{"formula": "(0001) face of beta-Si3N4 carrying 6.0 NH2 sites and 6.0 NH sites per nm²", "case": "band of the N-H stretch of hydrogen-bonded NH2 bonded to two Si (the lower in wavenumber of 2 such; one mode per cell) at the reacting site after the step N-H* + MoF6 → N-MoF5* + HF, simulation cell of 1.5 nm²", "xc": "rev-vdW-DF2", "remark": "not checked against measurements; the product may have lower forms", "integrated IR absorption intensity per cell, polarised along the surface normal [km/mol]": 3.9}